Simulation summary

Compound & Symmetry & System & Functional & Remark & Formation energy [eV] \\
\hline
Hf$_3$S$_4$Te$_2$ & P$\bar{3}$m1, no. 164 & H$_{\mathrm{i}}^{×}$ center, 36-atom simulation cell, with respect to the elemental phases & HSE06+D3(BJ) & doubtful: it includes the strain energy of another functional's geometry & 1.01 \\
Y3Rh4In7 & P-1 & neutral Rh-on-In antisite (site 2 of 4), 28-atom cell, from the pure elements & PBEsol & - & 0.51 \\
Y$_3$Sc$_2$ & R$\bar{3}$m, no. 166 & V$_{\mathrm{Y}}^{×}$ center (next to 3 Sc and 9 Y), Y-rich case, periodic cell with 35 atoms & LDA & doubtful: it includes the strain energy of another functional's geometry & 2.03 \\
Ga3P2As & C2/m & neutral Ga vacancy (next to 1 Ga and 3 P), 36-atom cell, from the pure elements & HSE06 & doubtful: it includes the strain energy of another functional's geometry & 3.42 \\
Ta$_2$Te$_3$ & - & V$_{\mathrm{Ta}}^{×}$ center (11-fold site) in a sheet, Ta-rich case, periodic cell with 30 atoms & HSE06 & doubtful: it includes the strain energy of another functional's geometry & 1.75 \\
YTiNO2 & I212121 & neutral Ti vacancy, 40-atom cell, from the pure elements & HSE06 & doubtful: it includes the strain energy of another functional's geometry & 8.52 \\
Mg3Rh3Ge & R-3m & neutral Ge vacancy, 28-atom cell, from the pure elements & r²SCAN+D3(BJ)-ATM & doubtful: it includes the strain energy of another functional's geometry & 3.74 \\
YRu$_2$Ga$_2$C & P4/mmm, no. 123 & V$_{\mathrm{Ga}}^{×}$ center, 24-atom simulation cell, with respect to the elemental phases & SevenNet-0 (machine-learned potential) & - & 1.53 \\
V3Zn2N & P4132 & neutral O interstitial, 24-atom cell, from the pure elements & PBEsol & - & -0.32 \\
HfZrTi4N6 & P3m1 & neutral Hf-on-Ti antisite (site 1 of 4), 48-atom cell, from the pure elements & SOGGA & doubtful: it includes the strain energy of another functional's geometry & -0.28 \\
La$_5$Y$_3$S$_8$ & R$\bar{3}$m, no. 166 & V$_{\mathrm{Y}}^{×}$ center, 32-atom simulation cell, with respect to the elemental phases & r²SCAN+D3(BJ)-ATM+SOC & doubtful: it includes the strain energy of another functional's geometry & 2.19 \\
BaO2 & Cmce & neutral Ba vacancy (site 1 of 2), 24-atom cell, O-rich & r²SCAN+D3(BJ)-ATM & - & 1.31 \\
Eu$_3$B$_2$O$_6$ & R$\bar{3}$c, no. 167 & V$_{\mathrm{O}}^{×}$ center, 44-atom simulation cell, with respect to the elemental phases & r²SCAN & doubtful: it includes the strain energy of another functional's geometry & 6.42 \\
Sr$_3$Ta$_2$O$_8$ & R$\bar{3}$m, no. 166 & V$_{\mathrm{Sr}}^{×}$ center (4-fold site), 52-atom simulation cell, with respect to the elemental phases & GAM & doubtful: it includes the strain energy of another functional's geometry & 7.84 \\
Sr$_2$IrGaO$_6$ & C2/m, no. 12 & O$_{\mathrm{i}}^{×}$ center, 30-atom simulation cell, with respect to the elemental phases & r²SCAN & - & 1.78 \\
manganese ditelluride & Cmcm, no. 63 & Te$_{\mathrm{i}}^{×}$ center, Mn-rich case, periodic cell with 24 atoms & vdW-DF2 & doubtful: it includes the strain energy of another functional's geometry & 3.97 \\
Pt$_6$PdSn & P4/mmm, no. 123 & Sn$_{\mathrm{Pt}}^{×}$ center (next to 4 Pd and 8 Pt), 32-atom simulation cell, with respect to the elemental phases & PET-OMat-S (machine-learned potential) & - & -1.16 \\
MgSnIn4Se8 & R3m & neutral In vacancy (4-fold site), 28-atom cell, from the pure elements & TM & doubtful: it includes the strain energy of another functional's geometry & 0.04 \\
Y$_2$Ni$_2$Te & P$\bar{6}$m2, no. 187 & V$_{\mathrm{Te}}^{×}$ center, 35-atom simulation cell, with respect to the elemental phases & r²SCAN+rVV10 & doubtful: it includes the strain energy of another functional's geometry & 3.60 \\
Hf1 S2 Ta1 Te2 & P3m1 & neutral Ta$_{Te}$ (next to 3 Ta), relative to the pure elements, supercell of 24 atoms & rev-vdW-DF2 & - & 2.94 \\
Co$_8$Ge & I4/mmm, no. 139 & C$_{\mathrm{i}}^{×}$ center, Ge-rich case, periodic cell with 27 atoms & LDA & doubtful: it includes the strain energy of another functional's geometry & -0.37 \\
ordered Sn$_{0.5}$Ge$_{0.5}$O & P4/nmm, no. 129 & H$_{\mathrm{i}}^{×}$ center, 32-atom simulation cell, with respect to the elemental phases & r²SCAN & doubtful: it includes the strain energy of another functional's geometry & 1.31 \\
La2TiIr4Ge3 & P-4m2 & neutral H interstitial, 30-atom cell, from the pure elements & SCAN+rVV10 & doubtful: it includes the strain energy of another functional's geometry & -0.24 \\
Ba$_2$Au$_3$Sn$_4$As & P$\bar{4}$m2, no. 115 & V$_{\mathrm{Ba}}^{×}$ center, 30-atom simulation cell, with respect to the elemental phases & r²SCAN+SOC & doubtful: it includes the strain energy of another functional's geometry & 3.73 \\